Simulation summary

Calculations on BaCdF4 (Cmcm) with RS-DDH yield a calculated lowest direct bandgap of 8.236 eV.